First-principles data

In2Al3N4Sb in Imm2 by r²SCAN => volume 15.0 Å³/atom
tetragonal Y3O4At in P4/mmm, with the lattice vectors of La3O4At by GGA-PBEsol => computed smallest direct gap 2.074 eV